Computed values

A surface Si atom (bonded to 3 Si, and to I of the adsorbate; 1.9 Å below the adsorbate-free surface's top heavy atom) beside reacted TiI4 (split into ClI3Ti (with Cl from the slab, with no bond to the surface) and I (on Si)) on Si(100)-(2×1):Cl with Cl–Si–Si–Cl dimers (adsorbed at an areal density of 0.85/nm²) was studied in PBEsol ΔSCF on r²SCAN+rVV10 geometries (remark: its lab check passed, but had no case like this; other products may be lower), where its Si 2p3/2 BE (vs. E_vac of the adsorbate-free surface, one-point calibration to experiment) equals 105.56 eV and its Si 2p3/2 relative binding energy (substrate line set to zero) equals 0.55 eV.